DFT results

Within r2SCAN+rVV10, a free-standing (001) film of 6 cation layers cut from polar orthorhombic (Pca21) ZrO2 (polar axis c, 1×2 cell, with 2 × (OH⁻ added on the positive face and H⁺ added on the negative face), doped with 1 Ta for Zr and 1 N for O per 53 Å² cell, dopants in the middle layers) (remark: not checked against measurements) is found to have a mean effective coordination number of Ta of 5.9, a mean bond length of Ta of 2.035 Å, a mean Bader charge of Ta of 2.88 e, a mean number of cations bound to N of 4, a mean bond length of N of 2.160 Å and a mean Bader charge of N of -1.61 e.